crystal	space group	case	theory	result
CoSnF6	R-3	(01-12) surface, ending in half a plane of F over 2 F and CoSn	r2SCAN+U	displacement of surface fluorine atoms away from the middle of the slab 0.02 Å
LaIr4B4	P42/n	(100) surface, ending in half a plane of La over Ir	r2SCAN	displacement of surface lanthanum atoms away from the middle of the slab -0.26 Å
AgIn2AsTe2	I-4m2	(116) surface, ending in AgIn2AsTe2 over AgIn2AsTe2	r2SCAN+rVV10	displacement of surface silver atoms away from the middle of the slab -0.62 Å; displacement of surface arsenic atoms away from the middle of the slab 0.12 Å
orthorhombic ZrAu3 intermetallic	Pmmn	(010) facet, top layer half a plane of ZrAu, then 2 Au	r2SCAN	displacement of surface zirconium atoms away from the middle of the slab -0.45 Å; displacement of surface gold atoms away from the middle of the slab -0.20 Å
cubic Laves phase YRh2 (110)	-	top layer half a plane of Rh, then YRh	r2SCAN	displacement of surface rhodium atoms away from the middle of the slab -0.21 Å
YMg4Cu	Cmmm	(100) surface, ending in 2 Mg over 2 Mg, Y, 2 Cu and 2 Mg	r2SCAN	displacement of surface magnesium atoms away from the middle of the slab -0.05 Å
tetragonal MnCoAl2 intermetallic	P4/mmm	(110) facet, top layer half a plane of MnCo, then 2 Al	r2SCAN	displacement of surface manganese atoms away from the middle of the slab 0.28 Å; displacement of surface cobalt atoms away from the middle of the slab -0.33 Å
PrRhSi2	Cmcm	(110) surface, ending in Pr over Si	r2SCAN	displacement of surface praseodymium atoms away from the middle of the slab -0.20 Å
tetragonal Dy2Au2In intermetallic	P4/mbm	(201) facet, top layer Au, then Dy	r2SCAN	displacement of surface gold atoms away from the middle of the slab -0.21 Å
monoclinic Ba3IrO6 (barium iridium oxide)	C2/m	(001) facet, top layer half a plane of Ba, then O	r2SCAN	displacement of surface barium atoms away from the middle of the slab -0.07 Å
BaSr2FeO5	Immm	(011) surface, ending in half a plane of Ba over O	r2SCAN	displacement of surface barium atoms away from the middle of the slab -0.30 Å
orthorhombic Tm(SeO3)Cl (010)	Pnma	top layer O, then TmSeOCl	r2SCAN	displacement of surface oxygen atoms away from the middle of the slab 0.03 Å